First-principles data

| Formula | Space group | System | Theory | Remark | Result |
|---|---|---|---|---|---|
| GaInO$_{4}$Zn | P2/m | substitutional platinum impurity at the gallium site, Ga and Zn ordered in rows, charge +2, spin 1/2, about C1 symmetry, nucleus: Ga with 5 O at 1.85 to 2.17 Å, 3.42 Å from the atom with the most spin | DD-PBE0 on HSE06 geometries | the isotropic part lacks core polarization | isotropic ⁶⁹Ga hyperfine coupling a 18.3 MHz; axial ⁶⁹Ga hyperfine coupling b (A∥ = a + 2b) 5.87 MHz |
| amorphous In-Ga-Zn-O (In:Ga:Zn = 5:1:6) | - | Ga atom (with a share of the trapped electrons; neighbours O at 1.82, 1.91, 2.02 and 2.03 Å; nearest metal In at 2.85 Å; 1.67 Å from the defect) at an O vacancy (charge 0; the missing O was bonded to 1 In, 1 Ga and 2 Zn; nearest metals Ga at 1.7 Å, In at 1.8 Å, Zn at 1.9 Å, Zn at 2.8 Å and Zn at 2.9 Å) | r2SCAN ΔSCF | not checked against measurements; a learned potential made the glass | core-level Ga 2p binding-energy shift (relative to its element's mean in the defect-free film) -0.38 eV |
| cyclo[CH(SiH3)CHCHCHCH] adsorbed on Si-terminated NiSi2(111) | - | - | detailed balance with unit sticking on r2SCAN+rVV10//rev-vdW-DF2 | the same calculation in rev-vdW-DF2 missed its lab check on binding energies | log10 of the desorption rate constant in s⁻¹ (200 °C) 3.2; log10 of the desorption rate constant in s⁻¹ (300 °C) 5.8; log10 of the desorption rate constant in s⁻¹ (400 °C) 7.6 |
| TiCl$_{4}$ adsorbed on the clean anatase TiO$_{2}$(001) surface | - | molecular adsorption, coverage 0.78 nm⁻² | ωB97M-V//r2SCAN+rVV10 | not checked against measurements; partly dissociated, with a bond stretched by over 18%; the real surface's reconstruction is left out; at best metastable, as a reacted form is lower in r2SCAN+rVV10; a bond of the surface opens | adsorption energy (negative if bound) -3.47 eV |
| bare W(110) surface | - | reaction [C5H7O2]* + AlMe2(OiPr) → Me* + [C5H7O2]AlMe(OiPr)* (AlMe2(OiPr) = isopropoxodimethylaluminium) at a full inhibitor layer of acetylacetone (enol) (bound by Hacac → C5H7O2* + ½ H2; 2.7 per nm²), A = 1.48 nm², P = 10 Pa | transition-state theory on rev-vdW-DF2//r2SCAN+rVV10 | not checked against measurements; from a constrained structure, not a true saddle; the product can fall back, so it assumes a further step that takes 1 s; with estimated vibrations | log10 of the net rate per site in s⁻¹, ignoring competing reactions (150 °C) -11.3; log10 of the net rate per site in s⁻¹, ignoring competing reactions (250 °C) -12.2; log10 of the net rate per site in s⁻¹, ignoring competing reactions (350 °C) -12.7 |
| amorphous In-Ga-Zn-O (In:Ga:Zn = 1:3:2) | - | O atom (bonded to 2 Ga and 1 Zn; 2.96 Å from the defect) at an O vacancy holding one H (charge +1; as H on metal; the missing O was bonded to 1 Ga and 3 Zn; nearest metals Ga at 1.7 Å, Zn at 2.1 Å, Zn at 2.1 Å, Zn at 2.3 Å and Ga at 3.0 Å) | r2SCAN meta-GGA | such values missed their lab check; a learned potential made the glass | quadrupole coupling C_Q of ¹⁷O 4.65 MHz; field-gradient asymmetry η 0.37 |
| pristine Ru(0001) | - | ordered monolayer of the alcohol C12H26O (R-OH → RO* + ½ H2, R = dodecyl), 3.97 × 10¹⁴ molecules/cm², 1 per cell | BEEF-vdW on rev-vdW-DF2 geometries | not checked against measurements | reaction energy per molecule (from the uncoated surface and the gas, negative if favourable) -1.27 eV; work function of the uncoated surface 5.23 eV |
| a free-standing (111) film of 3 cation layers cut from polar orthorhombic (Pca21) ZrO2 | - | polar axis c, with 1 × (F⁻ added on the positive face and O replaced by F on the negative face) per 46 Å² cell | one-shot HSE06 on r2SCAN+rVV10 orbitals and geometries | this method missed its lab check; the k-mesh can miss a band edge | ionisation energy (from the bulk band edge, polarization's positive face) 8.33 eV; ionisation energy (from the bulk band edge, polarization's negative face) 8.01 eV |